Simulation summary

Nd2Zr3O9 (P-1); r²SCAN, of the electrons alone, at long wavelengths; linear birefringence 0.040; refractive index 2.161
Ca4PbTe5 (R-3m); r²SCAN+rVV10; calculated energy gap 1.83 eV
Zn2Ge3Te5 (R3m); r²SCAN with independent particles and HSE06's gap, at long wavelengths; IPA birefringence Δn(0) in the static limit 0.500; independent-particle refractive index in the long-wavelength limit 4.36
ScGaO3 (R3m); r2SCAN meta-GGA; shear modulus μ 84 GPa; Young's modulus 222 GPa
In2AsP (I-42d); HSE06 hybrid DFT; total magnetic moment per atom 0.00 Bohr magnetons per atom
Ir3Ge (I4/mcm), (103) facet; r2SCAN meta-GGA; surface energy γ 2.37 J m-2
(SF3)(BF4) (P-3); HSE06+D3; total magnetic moment per atom 0.00 Bohr magnetons per atom
wurtzite BeS (P63mc); r2SCAN meta-GGA; ΔE_f -1.22 eV/atom [measured: BeS (zincblende, F-43m): formation enthalpy -56 kcal/mol (298.15 K, solution calorimetry)]